Calculated properties

HSE06 ΔSCF on r2SCAN+rVV10 geometries run on bare monoclinic HfO2(-111), surface Hf atom (bonded to 6 O, and to C of the adsorbate; 1.4 Å below the adsorbate-free surface's top heavy atom) beside intact adsorbed Pt(MeCp)Me3, coverage 0.76 per nm² (remark: its lab check passed, but had no case like this; its calibration, in a metal, may not carry over; less sure for a transition metal in a compound) finished: Hf 4f7/2 binding energy (referenced to the vacuum level of the adsorbate-free surface, calibrated to one measured line) = 21.66 eV